[DFT (PBEsol)] Ga5AsSb4(010) slab in #8, 6.4 Å thick film: average nearest-neighbor distance = 2.569 Å, film thickness t from the outermost nuclear positions = 4.891 Å, shortest interatomic contact = 2.439 Å
[r²SCAN+D3(BJ)] Bi2InSbTe6 in Cm, sheet, 1 layer: formation energy per atom = -0.19 eV/atom
[DFT (PBEsol)] diplatinum silicide(10-10) slab in #189, 5.6 Å thick film: surface formation energy = 1.87 J m-2
[DFT-LDA] Pb3CdSn2Te6 in #65 (remark: doubtful: it includes the strain energy of another functional's geometry): formation energy per atom = -0.29 eV/atom
[optB88-vdW] ZrHfTi2O8 in P-1: volume per atom = 11.7 Å3/atom
[DFT (PBEsol)] Zr8C3N5 in #1, neutral vacant carbon site (site 3 of 3), 32 atoms/cell: mean outward displacement of first-shell atoms from the defect site = 0.081 Å, maximum atomic displacement in the host lattice = 0.100 Å
[HSE06+D3(BJ)] alpha-potassium borohydride(110) slab in #216, 7.1 Å thick film: ionization potential (IP) = 7.27 eV
[DFT-LDA] Sn2GeC3N8 in #6: volume per atom = 9.6 Å3/atom
[HSE06+D3(BJ)] Cs2GeI6(111) slab in #225, 19.6 Å thick film: computed lowest direct band-gap energy E_dir = 0.233 eV
[revTPSS] Ni3Pt5GeSi3 in #6: density of electronic states g(E) within roughly 0.4 eV on either side of the Fermi level = 0.283 states/eV per atom
[DFT-LDA] alpha-cristobalite silica(001) slab, 7.1 Å thick film (remark: doubtful: it includes the strain energy of another functional's geometry): surface formation energy = 2.14 J m-2; vs measured: SiO2 (amorphous, fused silica): mean surface energy = 0.3 J/m² (approximate, solid-vapour)
[PBE+D3(BJ)] HfSSe in #156, freestanding sheet, 1 layer thick: computed E_gap = 0.73 eV
[DFT (PBE)] Ti2NP in #166: density of electronic states g(E) within roughly 0.2 eV on either side of the Fermi level = 0.394 states/eV per atom, average Fermi velocity = 2.857 10⁵ m/s
[r2SCAN meta-GGA] HfNbCN in P-6m2, B substituting for C, 1 in 8: density of electronic states g(E) within roughly 0.4 eV on either side of the Fermi level = 0.142 states/eV per atom
[SevenNet-0 (machine-learned potential)] bismuth tantalate in #141: formation energy per atom = -2.16 eV/atom
[rev-vdW-DF2] In2SbCl in #187, freestanding sheet, 1 layer thick: directional harmonic mean hole mass ⟨1/mh*⟩⁻¹ = 2.202 m₀
[DFT (PBE)] AlBSb2 in P3m1, Sn substituting for Sb (next to 1 Al and 3 B), 1 in 18 (remark: doubtful: it includes the strain energy of another functional's geometry): ΔE_sub = -0.04 eV
[DFT (PBE)] calcium diantimonide(010) slab in #11, 10.7 Å thick film: average nearest-neighbor distance = 3.035 Å, film thickness t from the outermost nuclear positions = 8.906 Å, shortest interatomic contact = 2.838 Å
[PBE+D3(BJ)] In8Te3Se3S2 in P3m1, Si substituting for In (site 4 of 8), 4.17% Si (remark: doubtful): total spin magnetic moment of the cell = 0.357 Bohr magnetons, largest atomic spin magnetic moment = 0.025 Bohr magnetons
[PW91] CsCl-type TiFe: density of electronic states g(E) within roughly 0.4 eV on either side of the Fermi level = 0.391 states/eV per atom
[DFT (PBE)] Na5C3N6 in Im-3m, H substituting for C, 1 in 6 (remark: doubtful): density of electronic states g(E) within roughly 0.4 eV on either side of the Fermi level = 0.588 states/eV per atom
[DFT (PBEsol)] ZrTaC2(110) slab in #123, 9.2 Å thick film (remark: doubtful: it includes the strain energy of another functional's geometry): surface formation energy = 1.65 J m-2
[WC] kotulskite (PdTe) in P63/mmc, Ag substituting for Pd, 1 in 16: density of electronic states g(E) within roughly 0.4 eV on either side of the Fermi level = 0.509 states/eV per atom
[DFT (PBE)] Pb3Sn2S4Se in #8, antimony incorporated on the tin sublattice (next to 3 S and 3 Se), 1 in every 6 substituted: ΔE_sub = 1.05 eV